rev-vdW-DF2 gives CdS (cadmium(II) sulfide) (space group P3$_2$21) a density of 5.680 g/cm³ and a lattice constant c of 9.512 Å. Experimentally, CdS (P63mc) has a density of 4.8 g/cm³ (Ag-activated scintillator). DFT (PBE) gives ordered InSb$_{0.25}$As$_{0.75}$ (space group P$\bar{4}$3m) a density of 5.346 g/cm³, a mean distance to the nearest neighbour of 2.715 Å, a lattice constant a of 6.302 Å and a mean distance from the Sb site to its 4 nearest neighbours of 2.815 Å.